compound & case & functional & remark & lowest principal value of the migration dipole tensor, P_saddle − ⟨P_ground⟩ with the ground state averaged over its orientations (positive when it dilates the lattice) [eV] & ΔP2 (ΔP1 ≤ ΔP2 ≤ ΔP3), principal values of the saddle-point elastic dipole minus the orientation-averaged ground-state dipole, positive = expansive [eV] & max. principal value of the migration dipole tensor, transition state minus orientational average of the ground state (> 0 for expansion) [eV] \\
\hline
W & F(i) migration, path: the lowest for long-range travel & GGA-PBEsol & this method missed its lab check & -7.0 & 2.4 & 5.7 \\